First-principles data

Q: What does PBEsol + Boltzmann transport with a constant mean free path give for CrB-type YGe (r2SCAN structure, axes c < a < b) (remark: not checked against measurements)?
A: The Δρ_⊥/ρ_0 (orbital, averaged over three axes, Bλ = 100 T·nm) is 1.0 %, the Δρ_⊥/ρ_0 (orbital, averaged over three axes, Bλ = 1000 T·nm) is 31 %, the longitudinal orbital MR (three-axis average, field × mean free path = 100 T nm) is 0.51 % and the longitudinal orbital MR (three-axis average, field × mean free path = 1000 T nm) is 17 %.

Task: estimate the PBEsol + Boltzmann transport with a constant mean free path result for LuRuGe (space group Pnma) (r2SCAN structure, axes b < a < c) (remark: not checked against measurements).
Answer: Δρ_⊥/ρ_0 (orbital, averaged over three axes, Bλ = 100 T·nm) 1.6 %, Δρ_⊥/ρ_0 (orbital, averaged over three axes, Bλ = 1000 T·nm) 46 %, longitudinal orbital MR (three-axis average, field × mean free path = 100 T nm) 0.92 % and longitudinal orbital MR (three-axis average, field × mean free path = 1000 T nm) 19 %

Q: What does LAK + Boltzmann transport with a constant mean free path give for Rh2Si (space group Pnma) (r2SCAN structure, axes b < a < c) (remark: not checked against measurements)?
A: The Δρ_⊥/ρ_0 (orbital, averaged over three axes, Bλ = 100 T·nm) is 3.0 %, the Δρ_⊥/ρ_0 (orbital, averaged over three axes, Bλ = 1000 T·nm) is 70 %, the longitudinal orbital MR (three-axis average, field × mean free path = 100 T nm) is 1.3 % and the longitudinal orbital MR (three-axis average, field × mean free path = 1000 T nm) is 24 %.

Task: estimate the LAK + Boltzmann transport with a constant mean free path result for B20 PtAl (space group P213) (r2SCAN structure) (remark: not checked against measurements).
Answer: Δρ_⊥/ρ_0 (orbital, averaged over three axes, Bλ = 100 T·nm) 1.5 %, Δρ_⊥/ρ_0 (orbital, averaged over three axes, Bλ = 1000 T·nm) 72 %, longitudinal orbital MR (three-axis average, field × mean free path = 100 T nm) 0.37 % and longitudinal orbital MR (three-axis average, field × mean free path = 1000 T nm) 11 %

Q: What does PBEsol + Boltzmann transport with a constant mean free path give for hexagonal rhodium monoboride (r2SCAN structure) (remark: not checked against measurements)?
A: The Δρ_⊥/ρ_0 (orbital, averaged over three axes, Bλ = 100 T·nm) is 0.42 %, the Δρ_⊥/ρ_0 (orbital, averaged over three axes, Bλ = 1000 T·nm) is 27 %, the longitudinal orbital MR (three-axis average, field × mean free path = 100 T nm) is 0.18 % and the longitudinal orbital MR (three-axis average, field × mean free path = 1000 T nm) is 11 %.

Q: What does r²SCAN + Boltzmann transport with a constant mean free path give for Hf6NiSb2 (space group P-62m) (r2SCAN structure) (remark: not checked against measurements)?
A: The Δρ_⊥/ρ_0 (orbital, averaged over three axes, Bλ = 100 T·nm) is 1.0 %, the Δρ_⊥/ρ_0 (orbital, averaged over three axes, Bλ = 1000 T·nm) is 36 %, the longitudinal orbital MR (three-axis average, field × mean free path = 100 T nm) is 0.48 % and the longitudinal orbital MR (three-axis average, field × mean free path = 1000 T nm) is 20 %.

Q: What does r²SCAN + Boltzmann transport with a constant mean free path give for theta-CuGa2 (r2SCAN structure) (remark: not checked against measurements)?
A: The Δρ_⊥/ρ_0 (orbital, averaged over three axes, Bλ = 100 T·nm) is 0.84 %, the Δρ_⊥/ρ_0 (orbital, averaged over three axes, Bλ = 1000 T·nm) is 32 %, the longitudinal orbital MR (three-axis average, field × mean free path = 100 T nm) is 0.31 % and the longitudinal orbital MR (three-axis average, field × mean free path = 1000 T nm) is 11 %.

Task: estimate the PBEsol + Boltzmann transport with a constant mean free path result for rock-salt zirconium monoarsenide (r2SCAN structure) (remark: not checked against measurements; the lattice has imaginary phonons at 295 K in one or more functionals).
Answer: Δρ_⊥/ρ_0 (orbital, averaged over three axes, Bλ = 100 T·nm) 0.46 %, Δρ_⊥/ρ_0 (orbital, averaged over three axes, Bλ = 1000 T·nm) 13 %, longitudinal orbital MR (three-axis average, field × mean free path = 100 T nm) 0.16 % and longitudinal orbital MR (three-axis average, field × mean free path = 1000 T nm) 3.4 %

Task: estimate the HSE06 + Boltzmann transport with a constant mean free path result for MnP-type RhSb (r2SCAN structure, axes b < a < c) (remark: not checked against measurements).
Answer: Δρ_⊥/ρ_0 (orbital, averaged over three axes, Bλ = 100 T·nm) 1.4 %, Δρ_⊥/ρ_0 (orbital, averaged over three axes, Bλ = 1000 T·nm) 39 %, longitudinal orbital MR (three-axis average, field × mean free path = 100 T nm) 0.53 % and longitudinal orbital MR (three-axis average, field × mean free path = 1000 T nm) 10 %

Q: What does r²SCAN + Boltzmann transport with a constant mean free path give for YGe3 (space group Cmcm) (r2SCAN structure, axes c < a < b) (remark: not checked against measurements)?
A: The Δρ_⊥/ρ_0 (orbital, averaged over three axes, Bλ = 100 T·nm) is 3.2 %, the Δρ_⊥/ρ_0 (orbital, averaged over three axes, Bλ = 1000 T·nm) is 63 %, the longitudinal orbital MR (three-axis average, field × mean free path = 100 T nm) is 1.7 % and the longitudinal orbital MR (three-axis average, field × mean free path = 1000 T nm) is 29 %.

Task: estimate the r²SCAN + Boltzmann transport with a constant mean free path result for Ca2AgSi3 (space group Fmmm) (r2SCAN structure, axes a < b < c) (remark: not checked against measurements).
Answer: Δρ_⊥/ρ_0 (orbital, averaged over three axes, Bλ = 100 T·nm) 0.70 %, Δρ_⊥/ρ_0 (orbital, averaged over three axes, Bλ = 1000 T·nm) 35 %, longitudinal orbital MR (three-axis average, field × mean free path = 100 T nm) 0.16 % and longitudinal orbital MR (three-axis average, field × mean free path = 1000 T nm) 2.6 %

Task: estimate the PBEsol + Boltzmann transport with a constant mean free path result for ZrPdSb (space group Pnma) (r2SCAN structure, axes b < a < c) (remark: not checked against measurements).
Answer: Δρ_⊥/ρ_0 (orbital, averaged over three axes, Bλ = 100 T·nm) 3.4 %, Δρ_⊥/ρ_0 (orbital, averaged over three axes, Bλ = 1000 T·nm) 65 %, longitudinal orbital MR (three-axis average, field × mean free path = 100 T nm) 1.8 % and longitudinal orbital MR (three-axis average, field × mean free path = 1000 T nm) 31 %

Q: What does r²SCAN with spin–orbit coupling + Boltzmann transport with a constant mean free path give for hafnium diphosphide (space group Pnma) (r2SCAN structure, axes b < a < c) (remark: not checked against measurements)?
A: The Δρ_⊥/ρ_0 (orbital, averaged over three axes, Bλ = 100 T·nm) is 2.9 %, the Δρ_⊥/ρ_0 (orbital, averaged over three axes, Bλ = 1000 T·nm) is 95 %, the longitudinal orbital MR (three-axis average, field × mean free path = 100 T nm) is 1.2 % and the longitudinal orbital MR (three-axis average, field × mean free path = 1000 T nm) is 23 %.

Task: estimate the r²SCAN + Boltzmann transport with a constant mean free path result for MoCo2B4 (space group Immm) (r2SCAN structure, axes a < b < c) (remark: not checked against measurements).
Answer: Δρ_⊥/ρ_0 (orbital, averaged over three axes, Bλ = 100 T·nm) 0.81 %, Δρ_⊥/ρ_0 (orbital, averaged over three axes, Bλ = 1000 T·nm) 25 %, longitudinal orbital MR (three-axis average, field × mean free path = 100 T nm) 0.33 % and longitudinal orbital MR (three-axis average, field × mean free path = 1000 T nm) 11 %

Q: What does LAK + Boltzmann transport with a constant mean free path give for YNi4As2 (space group P4_2/mnm) (r2SCAN structure) (remark: not checked against measurements)?
A: The Δρ_⊥/ρ_0 (orbital, averaged over three axes, Bλ = 100 T·nm) is 3.4 %, the Δρ_⊥/ρ_0 (orbital, averaged over three axes, Bλ = 1000 T·nm) is 59 %, the longitudinal orbital MR (three-axis average, field × mean free path = 100 T nm) is 1.7 % and the longitudinal orbital MR (three-axis average, field × mean free path = 1000 T nm) is 25 %.

Q: What does LAK + Boltzmann transport with a constant mean free path give for Y2Rh3Sn5 (space group Cmc2_1) (r2SCAN structure, axes a < c < b) (remark: not checked against measurements)?
A: The Δρ_⊥/ρ_0 (orbital, averaged over three axes, Bλ = 100 T·nm) is 3.6 %, the Δρ_⊥/ρ_0 (orbital, averaged over three axes, Bλ = 1000 T·nm) is 79 %, the longitudinal orbital MR (three-axis average, field × mean free path = 100 T nm) is 1.4 % and the longitudinal orbital MR (three-axis average, field × mean free path = 1000 T nm) is 23 %.

Task: estimate the HSE06 + Boltzmann transport with a constant mean free path result for Y2Pd2In (space group P4/mbm) (r2SCAN structure) (remark: not checked against measurements).
Answer: Δρ_⊥/ρ_0 (orbital, averaged over three axes, Bλ = 100 T·nm) 4.0 %, Δρ_⊥/ρ_0 (orbital, averaged over three axes, Bλ = 1000 T·nm) 78 %, longitudinal orbital MR (three-axis average, field × mean free path = 100 T nm) 1.2 % and longitudinal orbital MR (three-axis average, field × mean free path = 1000 T nm) 15 %

Q: What does LAK + Boltzmann transport with a constant mean free path give for Zr5Te4 (space group I4/m) (r2SCAN structure) (remark: not checked against measurements)?
A: The Δρ_⊥/ρ_0 (orbital, averaged over three axes, Bλ = 100 T·nm) is 2.3 %, the Δρ_⊥/ρ_0 (orbital, averaged over three axes, Bλ = 1000 T·nm) is 65 %, the longitudinal orbital MR (three-axis average, field × mean free path = 100 T nm) is 1.2 % and the longitudinal orbital MR (three-axis average, field × mean free path = 1000 T nm) is 32 %.

Q: What does r²SCAN + Boltzmann transport with a constant mean free path give for A15 Zr3Hg (r2SCAN structure) (remark: not checked against measurements)?
A: The Δρ_⊥/ρ_0 (orbital, averaged over three axes, Bλ = 100 T·nm) is 2.0 %, the Δρ_⊥/ρ_0 (orbital, averaged over three axes, Bλ = 1000 T·nm) is 46 %, the longitudinal orbital MR (three-axis average, field × mean free path = 100 T nm) is 1.1 % and the longitudinal orbital MR (three-axis average, field × mean free path = 1000 T nm) is 23 %.

Task: estimate the HSE06 + Boltzmann transport with a constant mean free path result for magnesium (space group I4/mmm) (r2SCAN structure) (remark: not checked against measurements; in the main functional it relaxed into a higher symmetry; the lattice has imaginary phonons at 295 K in one or more functionals).
Answer: Δρ_⊥/ρ_0 (orbital, averaged over three axes, Bλ = 100 T·nm) 0.97 %, Δρ_⊥/ρ_0 (orbital, averaged over three axes, Bλ = 1000 T·nm) 27 %, longitudinal orbital MR (three-axis average, field × mean free path = 100 T nm) 0.58 % and longitudinal orbital MR (three-axis average, field × mean free path = 1000 T nm) 17 %

Q: What does LAK + Boltzmann transport with a constant mean free path give for SrRh2Ge2 (space group I4/mmm) (r2SCAN structure) (remark: not checked against measurements)?
A: The Δρ_⊥/ρ_0 (orbital, averaged over three axes, Bλ = 100 T·nm) is 0.68 %, the Δρ_⊥/ρ_0 (orbital, averaged over three axes, Bλ = 1000 T·nm) is 17 %, the longitudinal orbital MR (three-axis average, field × mean free path = 100 T nm) is 0.13 % and the longitudinal orbital MR (three-axis average, field × mean free path = 1000 T nm) is 3.8 %.

Q: What does r²SCAN + Boltzmann transport with a constant mean free path give for NbBe12 (space group I4/mmm) (r2SCAN structure) (remark: not checked against measurements)?
A: The Δρ_⊥/ρ_0 (orbital, averaged over three axes, Bλ = 100 T·nm) is 2.5 %, the Δρ_⊥/ρ_0 (orbital, averaged over three axes, Bλ = 1000 T·nm) is 50 %, the longitudinal orbital MR (three-axis average, field × mean free path = 100 T nm) is 1.2 % and the longitudinal orbital MR (three-axis average, field × mean free path = 1000 T nm) is 24 %.

Q: What does PBEsol + Boltzmann transport with a constant mean free path give for NiAs-type CuSn (space group P6_3/mmc) (r2SCAN structure) (remark: not checked against measurements)?
A: The Δρ_⊥/ρ_0 (orbital, averaged over three axes, Bλ = 100 T·nm) is 1.1 %, the Δρ_⊥/ρ_0 (orbital, averaged over three axes, Bλ = 1000 T·nm) is 31 %, the longitudinal orbital MR (three-axis average, field × mean free path = 100 T nm) is 0.62 % and the longitudinal orbital MR (three-axis average, field × mean free path = 1000 T nm) is 15 %.

Task: estimate the r²SCAN + Boltzmann transport with a constant mean free path result for SrIrIn4 (space group Pmma) (r2SCAN structure, axes b < c < a) (remark: not checked against measurements).
Answer: Δρ_⊥/ρ_0 (orbital, averaged over three axes, Bλ = 100 T·nm) 1.7 %, Δρ_⊥/ρ_0 (orbital, averaged over three axes, Bλ = 1000 T·nm) 51 %, longitudinal orbital MR (three-axis average, field × mean free path = 100 T nm) 0.51 % and longitudinal orbital MR (three-axis average, field × mean free path = 1000 T nm) 9.1 %

Q: What does LAK + Boltzmann transport with a constant mean free path give for LuOs3B2 (space group P6/mmm) (r2SCAN structure) (remark: not checked against measurements)?
A: The Δρ_⊥/ρ_0 (orbital, averaged over three axes, Bλ = 100 T·nm) is 2.6 %, the Δρ_⊥/ρ_0 (orbital, averaged over three axes, Bλ = 1000 T·nm) is 48 %, the longitudinal orbital MR (three-axis average, field × mean free path = 100 T nm) is 1.4 % and the longitudinal orbital MR (three-axis average, field × mean free path = 1000 T nm) is 19 %.

Task: estimate the HSE06 + Boltzmann transport with a constant mean free path result for pyrite-type copper ditelluride (r2SCAN structure) (remark: not checked against measurements).
Answer: Δρ_⊥/ρ_0 (orbital, averaged over three axes, Bλ = 100 T·nm) 1.8 %, Δρ_⊥/ρ_0 (orbital, averaged over three axes, Bλ = 1000 T·nm) 46 %, longitudinal orbital MR (three-axis average, field × mean free path = 100 T nm) 1.0 % and longitudinal orbital MR (three-axis average, field × mean free path = 1000 T nm) 12 %

Task: estimate the PBEsol + Boltzmann transport with a constant mean free path result for CrB-type niobium monoboride (r2SCAN structure, axes c < a < b) (remark: not checked against measurements).
Answer: Δρ_⊥/ρ_0 (orbital, averaged over three axes, Bλ = 100 T·nm) 1.3 %, Δρ_⊥/ρ_0 (orbital, averaged over three axes, Bλ = 1000 T·nm) 46 %, longitudinal orbital MR (three-axis average, field × mean free path = 100 T nm) 0.83 % and longitudinal orbital MR (three-axis average, field × mean free path = 1000 T nm) 28 %

Task: estimate the PBEsol + Boltzmann transport with a constant mean free path result for Heusler ScCu2Ga (space group Fm-3m) (r2SCAN structure) (remark: not checked against measurements).
Answer: Δρ_⊥/ρ_0 (orbital, averaged over three axes, Bλ = 100 T·nm) 0.75 %, Δρ_⊥/ρ_0 (orbital, averaged over three axes, Bλ = 1000 T·nm) 39 %, longitudinal orbital MR (three-axis average, field × mean free path = 100 T nm) 0.24 % and longitudinal orbital MR (three-axis average, field × mean free path = 1000 T nm) 5.3 %

Task: estimate the r²SCAN + Boltzmann transport with a constant mean free path result for indium bismuthide (space group P4/nmm) (r2SCAN structure) (remark: not checked against measurements; without dispersion, so weakly bound layers or chains may lie too far apart).
Answer: Δρ_⊥/ρ_0 (orbital, averaged over three axes, Bλ = 100 T·nm) 4.4 %, Δρ_⊥/ρ_0 (orbital, averaged over three axes, Bλ = 1000 T·nm) 120 %, longitudinal orbital MR (three-axis average, field × mean free path = 100 T nm) 2.2 % and longitudinal orbital MR (three-axis average, field × mean free path = 1000 T nm) 28 %

Q: What does PBEsol + Boltzmann transport with a constant mean free path give for La2H5 (space group I4_1/amd) (r2SCAN structure) (remark: not checked against measurements)?
A: The Δρ_⊥/ρ_0 (orbital, averaged over three axes, Bλ = 100 T·nm) is 1.4 %, the Δρ_⊥/ρ_0 (orbital, averaged over three axes, Bλ = 1000 T·nm) is 37 %, the longitudinal orbital MR (three-axis average, field × mean free path = 100 T nm) is 0.30 % and the longitudinal orbital MR (three-axis average, field × mean free path = 1000 T nm) is 8.3 %.

Q: What does PBEsol + Boltzmann transport with a constant mean free path give for CaNi2P2 (space group I4/mmm) (r2SCAN structure) (remark: not checked against measurements)?
A: The Δρ_⊥/ρ_0 (orbital, averaged over three axes, Bλ = 100 T·nm) is 0.37 %, the Δρ_⊥/ρ_0 (orbital, averaged over three axes, Bλ = 1000 T·nm) is 16 %, the longitudinal orbital MR (three-axis average, field × mean free path = 100 T nm) is 0.18 % and the longitudinal orbital MR (three-axis average, field × mean free path = 1000 T nm) is 9.8 %.

Task: estimate the r²SCAN with spin–orbit coupling + Boltzmann transport with a constant mean free path result for body-centered cubic molybdenum (r2SCAN structure) (remark: not checked against measurements).
Answer: Δρ_⊥/ρ_0 (orbital, averaged over three axes, Bλ = 100 T·nm) 0.49 %, Δρ_⊥/ρ_0 (orbital, averaged over three axes, Bλ = 1000 T·nm) 25 %, longitudinal orbital MR (three-axis average, field × mean free path = 100 T nm) 0.045 % and longitudinal orbital MR (three-axis average, field × mean free path = 1000 T nm) 1.3 %